* the gas-phase dissociation TiCpCl3⁺ → TiCl3 + Cp⁺: ωB97M-V//ωB97X-D3(BJ) (remark: not checked against measurements) energy change on dissociation at 0 K 1.94 eV
* gas-phase dissociation RhCp(CO)(OH2)⁻ (in loosely held pieces) → Rh(CO)(OH2) + Cp⁻: ωB97M-V//ωB97X-D3(BJ) (remark: not checked against measurements) energy change on dissociation at 0 K 2.17 eV
* gas-phase dissociation SiH(vinyl)⁻ → Si(vinyl)⁻ + H: ωB97M-V//ωB97X-D3(BJ) (remark: not checked against measurements) energy change on dissociation at 0 K 3.16 eV
* H⁻ formation from gas-phase InHI⁻ by neutral loss of InI: ωB97M-V//ωB97X-D3(BJ) (remark: not checked against measurements) energy change on dissociation at 0 K 2.48 eV
* gas-phase dissociation Ru(allyl)I⁺ → RuI⁺ + allyl: ωB97M-V//ωB97X-D3(BJ) (remark: not checked against measurements; a ground state's spin is unsure) energy change on dissociation at 0 K 3.10 eV
* loss of F⁺ from gas-phase SOF⁺ leaving neutral SO: ωB97M-V//ωB97X-D3(BJ) (remark: not checked against measurements) energy change on dissociation at 0 K 11.40 eV
* reaction NbOBr⁺(g) → NbO⁺(g) + Br(g): ωB97M-V//ωB97X-D3(BJ) (remark: not checked against measurements) energy change on dissociation at 0 K 3.01 eV
* reaction LiI⁻(g) → Li(g) + I⁻(g): ωB97M-V//ωB97X-D3(BJ) (remark: not checked against measurements) energy change on dissociation at 0 K 1.15 eV
* gas-phase dissociation GeCl(NMe2)⁺ → GeCl⁺ + NMe2: ωB97M-V//ωB97X-D3(BJ) (remark: not checked against measurements) energy change on dissociation at 0 K 2.26 eV
* gas-phase dissociation Te(OH)(OEt)⁺ → Te(OEt) + OH⁺: ωB97M-V//ωB97X-D3(BJ) (remark: not checked against measurements) energy change on dissociation at 0 K 7.78 eV
* removal of one neutral fluorine atom from a free, rearranged CFClBr$_2$⁺ ion to leave CClBr$_2$⁺: ωB97M-V//ωB97X-D3(BJ) (remark: not checked against measurements) energy change on dissociation at 0 K 1.99 eV
* the gas-phase dissociation PH2(vinyl)⁺ → PH2⁺ + C2H3: ωB97M-V//ωB97X-D3(BJ) (remark: not checked against measurements) energy change on dissociation at 0 K 4.45 eV
* gas-phase dissociation InMe3(thf)⁺ → InMe3 + THF⁺, thf: tetrahydrofuran: ωB97M-V//ωB97X-D3(BJ) (remark: not checked against measurements) energy change on dissociation at 0 K 2.53 eV
* cleavage of an isolated Ba(OH)⁺ ion into OH⁺ and a neutral barium atom: ωB97M-V//ωB97X-D3(BJ) (remark: not checked against measurements) energy change on dissociation at 0 K 12.98 eV
* the gas-phase dissociation CoF2Cl⁻ → CoF2⁻ + Cl: ωB97M-V//ωB97X-D3(BJ) (remark: not checked against measurements) energy change on dissociation at 0 K 4.07 eV
* the gas-phase dissociation Rh(OH)⁺ → Rh + OH⁺: ωB97M-V//ωB97X-D3(BJ) (remark: not checked against measurements; a ground state's spin is unsure; an atom's spin-orbit lowering may be too small) energy change on dissociation at 0 K 7.77 eV